Calculated properties

Compound, System, Theory, Remark, Electron spin dipole-dipole part of the fine-structure parameter D [MHz], Absolute value of the rhombic ZFS parameter E (spin-spin part) [MHz]
4H-CSi, "magnesium on the silicon site neighboring phosphorus on the carbon site, 4H polytype, q = +1, S = 1, C(k)–Si(k) pair, ≈Cs point group", HSE06, such values missed their lab check; not corrected for spin contamination, -2152, 596